Simulation summary

Compound & Symmetry & Case & Theory & Remark & Result \\
\hline
Pb2InNbO6 & Amm2 & - & r²SCAN & without LO-TO splitting & ω_max(Γ) 744 cm⁻¹ \\
Al2Te3 & P-3m1 & - & LDA & - & electronic DOS in a window of about ±0.2 eV centered on the Fermi energy 0.354 states/eV per atom \\
HfO4Sn & Pnc2 & - & AM05 & - & calculated band gap 2.8 eV \\
Cl4F2K3Sc & I4/mmm & - & GGA-PBE & doubtful & hole effective mass (harmonic mean over directions) 5.289 m_e \\
GeO & Cmc21 & under 1 GPa pressure & HSE & - & calculated band gap 2.6 eV \\
TiWO5 & Pmn21 & -1% uniaxial strain along [010] & GGA-PBE & - & lattice parameter along the a axis 3.805 Å; b 3.900 Å; lattice parameter c 12.69 Å; crystal density 5.498 g/cm3; average nearest-neighbour interatomic distance 1.810 Å; minimum first-shell distance around O 1.693 Å \\
beta-tin Si & - & +2.4% [110] uniaxial strain & GFN1-xTB (tight binding) & - & lowest optical phonon frequency at Γ (imaginary shown as negative) 124.1 cm⁻¹ \\
n = 3 Ruddlesden–Popper O10Sr4Ti3 & - & -0.8% [100] uniaxial strain & PET-OMat-S (machine-learned potential) & - & cell volume per atom 13 A^3/atom \\